{"formula": "ZrMnBa₂S₅", "sg": "#36", "xc": "r2SCAN+rVV10", "Zr NQCC (absolute value) [MHz]": 35.8, "max. NQR freq. (Zr) [MHz]": 10.3}
{"formula": "AuCoSc₂C", "sg": "#123", "xc": "r2SCAN meta-GGA", "Co NQCC (absolute value) [MHz]": 72.9, "max. NQR freq. (Co) [MHz]": 15.6, "principal EFG component V_zz at the C site [×10²¹ V/m²]": -2.26, "EFG asymmetry (C)": 0.00}
{"formula": "GaCoLa", "sg": "#14", "xc": "r2SCAN meta-GGA", "Co NQCC (absolute value) [MHz]": 104, "max. NQR freq. (Co) [MHz]": 22.2, "principal EFG component V_zz at the Ga site [×10²¹ V/m²]": -13.7, "EFG asymmetry (Ga)": 0.81, "Ga NQCC (absolute value) [MHz]": 56.8, "max. NQR freq. (Ga) [MHz]": 31.3}
{"formula": "AlVTi₂", "sg": "#63", "xc": "r2SCAN meta-GGA", "V NQCC (absolute value) [MHz]": 0.259, "max. NQR freq. (V) [MHz]": 0.054, "principal EFG component V_zz at the Al site [×10²¹ V/m²]": 0.16, "EFG asymmetry (Al)": 0.27, "Al NQCC (absolute value) [MHz]": 0.550, "max. NQR freq. (Al) [MHz]": 0.163}
{"formula": "Rb2Sr2IrO6", "sg": "C2/m", "xc": "r2SCAN meta-GGA", "Sr NQCC (absolute value) [MHz]": 65.0, "max. NQR freq. (Sr) [MHz]": 10.7}
{"formula": "C₂H₂F₃NO", "sg": "#19", "xc": "r2SCAN+rVV10", "N NQCC (absolute value) [MHz]": 4.04, "max. NQR freq. (N) [MHz]": 3.53}
{"formula": "NbNi₂Sb", "sg": "#194", "xc": "r2SCAN meta-GGA", "Nb NQCC (absolute value) [MHz]": 23.3, "max. NQR freq. (Nb) [MHz]": 3.88, "principal EFG component V_zz at the Sb site [×10²¹ V/m²]": 0.33, "EFG asymmetry (Sb)": 0.00, "Sb NQCC (absolute value) [MHz]": 4.33, "max. NQR freq. (Sb) [MHz]": 1.30}
{"formula": "C₁₀H₉NO", "sg": "#4", "xc": "r2SCAN+rVV10", "N NQCC (absolute value) [MHz]": 3.83, "max. NQR freq. (N) [MHz]": 2.92}
{"formula": "C₆H₄MoN₆O₈Zn₂", "sg": "#121", "xc": "r2SCAN+rVV10", "Mo NQCC (absolute value) [MHz]": 0.096, "max. NQR freq. (Mo) [MHz]": 0.029, "principal EFG component V_zz at the H site [×10²¹ V/m²]": 2.86, "EFG asymmetry (H)": 0.09, "H NQCC (absolute value) [MHz]": 0.198, "max. NQR freq. (H) [MHz]": 0.153}
{"formula": "Al₅Mn₂Ta", "sg": "#139", "xc": "r2SCAN meta-GGA", "Mn NQCC (absolute value) [MHz]": 34.7, "max. NQR freq. (Mn) [MHz]": 10.4}
{"formula": "TiV2O4", "sg": "Fd-3m", "xc": "r2SCAN+U", "V NQCC (absolute value) [MHz]": 0.104, "max. NQR freq. (V) [MHz]": 0.021, "principal EFG component V_zz at the O site [×10²¹ V/m²]": 1.80, "EFG asymmetry (O)": 0.05, "O NQCC (absolute value) [MHz]": 1.12, "max. NQR freq. (O) [MHz]": 0.335}
{"formula": "Ga₂Pd₂Ca", "sg": "#139", "xc": "r2SCAN meta-GGA", "Ga NQCC (absolute value) [MHz]": 3.89, "max. NQR freq. (Ga) [MHz]": 1.95}
{"formula": "Ni₃Zr₂Sc", "sg": "#123", "xc": "r2SCAN meta-GGA", "Zr NQCC (absolute value) [MHz]": 1.31, "max. NQR freq. (Zr) [MHz]": 0.393}
{"formula": "AlPt₂ScSr", "sg": "#119", "xc": "r2SCAN meta-GGA", "Sc NQCC (absolute value) [MHz]": 15.9, "max. NQR freq. (Sc) [MHz]": 3.40, "principal EFG component V_zz at the Al site [×10²¹ V/m²]": 0.56, "EFG asymmetry (Al)": 0.00, "Al NQCC (absolute value) [MHz]": 1.99, "max. NQR freq. (Al) [MHz]": 0.597}
{"formula": "AlCoDy₃S₇", "sg": "#173", "xc": "r2SCAN meta-GGA", "Al NQCC (absolute value) [MHz]": 0.761, "max. NQR freq. (Al) [MHz]": 0.228}
{"formula": "V₂U₃Li₂O₁₅", "sg": "#141", "xc": "r2SCAN meta-GGA", "V NQCC (absolute value) [MHz]": 5.42, "max. NQR freq. (V) [MHz]": 1.14}